compound; space group; theory; calculated band gap [eV]
aluminum oxychloride; Pmmn, orthorhombic; DFT (PBEsol); 5.68